DFT results

With DFT (r2SCAN), we obtain for SnZn2Rh4Co (P4/mmm) a μ_0M_s of 0.35 T and a Fermi-level spin polarization of -30 %. With r2SCAN+rVV10, we obtain for C13H10BrNO2 (P-1) a calculated minimum direct band gap of 3.59 eV.